Calculated properties

double perovskite Sr2NiUO6 by r2SCAN+U → n(Ni 3d) per atom summed over filled states 8.2, mean energy of the filled nickel 3d states measured from the valence band edge -2.76 eV, n(U 6d) per atom summed over filled states 1.8, mean energy of the filled uranium 6d states measured from the valence band edge -3.66 eV, n(U 5f) per atom summed over filled states 2.4, mean energy of the filled uranium 5f states measured from the valence band edge -2.31 eV